Computed values

| crystal | symmetry | system | method | result |
|---|---|---|---|---|
| Li₂BiCl₅ | I4/m | - | SevenNet-l3i5+D3(BJ) (machine-learned potential) | E_f -1.5 eV per atom |
| MgGa₂S₂Se₂ | C2 | - | GGA-PBE | m_e* 0.21 m₀ |
| Ge₅Sn | I-4m2 | - | GFN1-xTB (tight binding) | volume per atom 26 Å3/atom |
| 4H-Cu | P6₃/mmc | +1% uniaxial strain parallel to [11-20] | GGA-PBEsol | softest optical mode frequency at q = 0 (negative if unstable) 77.76 cm-1 |
| ZrTa₇Si₈ | Pmmm | - | r²SCAN | volume per atom 16 Å3/atom |
| Ca₂ScVO₆ | I4/m | -2% isotropic strain within the (001) plane | GGA-PBE | energy difference ΔE with respect to the unstrained lattice 8.299 meV/atom; mean in-plane stress (negative in compression) -5.709 GPa |
| GaAl₄As₄Sb | R3m | - | HSEsol | calculated minimum direct band gap 0.883 eV |
| CuZn₂GaSe₄ | R3m | +1% isotropic strain within the (0001) plane | r²SCAN | volume per atom 23 Å3/atom |